Calculated properties

| crystal | space group | case | method | remark | result |
|---|---|---|---|---|---|
| bare α-quartz SiO2(0001), closed by siloxane bridges | - | surface O atom (bonded to 2 Si, and to Al of the adsorbate; 0.1 Å above the adsorbate-free surface's top heavy atom) beside intact adsorbed AlMe2Cl, coverage 0.70 per nm² | PBEsol ΔSCF on r2SCAN+rVV10 geometries | its lab check passed, but had no case like this | core-level O 1s binding energy (from the vacuum level of the adsorbate-free surface, calibrated to one measured line) 539.00 eV; core-level O 1s binding-energy shift (relative to the substrate's own line) 0.71 eV |
| complex of substitutional Si_B and a neighboring H adatom in an isolated h-BN monolayer | - | - | rev-vdW-DF2 | - | most stable charge with Fermi level in mid gap 0.00 e |
| rutile titanium dioxide | #136 | Vac(Ti), μ_tot(q = -1) = 1 μB, μ_tot(q = -2) = 0 μB, q = -2 in a metastable atomic configuration | HISS + one-dimensional multiphonon theory with HSE06 coupling | one charge is never the lowest (negative U); depends on the cell's size; the host also self-traps holes; from an extrapolated curve; near or past the s-wave limit, so it only shows fast capture; such values missed their lab check badly, and real capture can be far faster | direct multiphonon capture cross-section at 300 K (hole capture at charge -2) 5.4e-15 cm² |
| bond-breaking step CH3OH* → CH2OH* + H* on oxygen-precovered iridium (111), 9.7 O nm⁻² | - | simulation cell of 1.03 nm² in the surface plane | harmonic transition-state theory on rev-vdW-DF2 | this method missed its lab check on clean surfaces' barriers; the layer rearranges into a higher form than its reference, and a lower one may exist; the barrier may be too high, as the path starts above the reactants' lowest state; the search may have missed a lower arrangement of the layer | log10 of the forward rate constant in s⁻¹ (200 °C) 0.6; log10 of the forward rate constant in s⁻¹ (300 °C) 2.7; log10 of the forward rate constant in s⁻¹ (400 °C) 4.3; log10 of the backward rate constant in s⁻¹ (300 °C, per site at unit coverages) 8.0 |